DFT results

When the (1-11) surface of BaSb2F12 [P-1] (ending in F over F and F, from the bulk band edges) is calculated with r2SCAN+rVV10, the conduction band minimum below the vacuum level is 4.7 eV.
We ran HSE on a random mixed crystal of W(S₁₋ₓSeₓ)₂ (x = 0.75) [P6₃/mmc, No. 194] and found that its calculated VBM–CBM gap is 1.5 eV.
We ran r2SCAN with HSE06 band edges on Li on the Mg site in SrMgF₄ [Cmc2₁, No. 36] (remark: further charges may be stable) and found that its number of singly occupied orbitals in the 0 charge state is 1 and its number of singly occupied orbitals in the -1 charge state is 0.00.
We ran RPA+ on HSE06's orbitals on C migration by the interstitial mechanism in ZnTe (zinc-blende, charge 0) (remark: this method missed its lab check) and found that its activation energy for 3D migration is 0.90 eV.
We ran r²SCAN on the dilute limit of Al doping in SrRuO₃ [R3̄c, No. 167] (remark: it replaces Ru; with a chemical potential of -1.2 eV for the replaced atom) and found that its impurity solution energy relative to its pure element is -6.74 eV.
When the neutral As vacancy in Bi₃AsTe₆ [R3m, No. 160] (μ_As at the As-rich limit) is calculated with r2SCAN+rVV10, the unrelaxed defect formation energy is 1.70 eV.
When interstitial O in Sr₇Zr(BO₃)₆ [R3̄, No. 148] (at the chemical potential limit most favorable to the defect) is calculated with r2SCAN with HSE06 band edges (remark: further charges may be stable), the defect formation energy ΔHD,q (q = 0, EF = EV) is 2.30 eV, the defect formation energy ΔHD,q (q = -1, EF = EV) is 4.48 eV and the defect formation energy ΔHD,q (q = -2, EF = EV) is 7.16 eV.
We ran r2SCAN+rVV10 on a self-trapped electron in AgCuAl2Te4 [I-4] (remark: no self-trapped carrier was found) and found that its energy gain upon self-trapping is 0.00 eV.
When C on N's site in MgB9N [R-3m] is calculated with r2SCAN with HSE06 band edges, the (0/+) thermodynamic transition level above the valence band edge is 0.32 eV, the (0/+) thermodynamic transition level below the conduction band edge is 2.05 eV, the (-/0) thermodynamic transition level above the valence band edge is 1.64 eV and the (-/0) thermodynamic transition level below the conduction band edge is 0.73 eV.
We ran r2SCAN with HSE06 band edges on interstitial H in AgZnPO4 [P21/c] and found that its (-/+) thermodynamic transition level above the valence band edge is 2.68 eV and its (-/+) thermodynamic transition level below the conduction band edge is 0.91 eV.
When the neutral P vacancy in K₂NaAlP₂ [Ibam, No. 72] (μ_P at the P-rich limit) is calculated with r2SCAN+rVV10, the formation enthalpy is 3.7 eV.
When the K₃DyAs₂S₈(010) surface [C2/c, No. 15] (a half-occupied layer of K termination above KS₂) is calculated with r2SCAN+rVV10 (remark: 4f levels left out), the direction-averaged surface stress (tensile positive) is 0.2 N/m.
When the (041) surface of ZnScInSe3 [Cmcm] (ending in half a plane of ScSe4 over In, from the bulk band edges) is calculated with HSE, the conduction band minimum below the vacuum level is 3.2 eV.
We ran r²SCAN on the CuPdRhS₄(101) surface [Imma, No. 74] (Rh termination above Cu and, on the other side, Cu termination above 3 S) and found that its average surface energy is 0.98 J/m2 and its mean direction-averaged surface stress (tensile positive) is 0.0 N/m.
When C on P's site in BaSi2P2 [P42mc] (in the growth that favours it most) is calculated with r2SCAN with HSE06 band edges, the defect formation energy ΔHD,q (q = 0, EF = EV) is 2.95 eV and the defect formation energy ΔHD,q (q = -1, EF = EV) is 3.17 eV.
When the (121) surface of SmNiO3 [Pnma] (ending in O over 4 O and 2 Sm) is calculated with r²SCAN, the outward displacement of the outermost O atoms relative to the slab centre is -0.82 Å.